Computed values

## tetragonal InIr4Sr2Ge3 [P-4m2]
r2SCAN results
free-carrier plasma frequency: 3.63 eV
root-mean-square Fermi velocity: 4.92 ×10⁵ m/s
interconnect figure of merit ρλ: 19.1 ×10⁻¹⁶ Ω m²
minimum plasma frequency: 2.72 eV
largest principal plasma frequency: 4.01 eV
resistivity scaling figure of merit ρλ for the best axis: 15.5 ×10⁻¹⁶ Ω m²